Simulation summary

Formula  Symmetry  System  Method  Result
Co$_{10}$NiPtAl$_{4}$  Imm2  uniaxial strain ∥ [100]: -3%  DFT-PBEsol  magnetization M 0.80 μB per atom
LiTaS$_{3}$  Pnma  ε$_{biax}$ = +3% in the (010) plane  DFT-HSE06  calculated lowest direct band-gap energy E$_{dir}$ 1.745 eV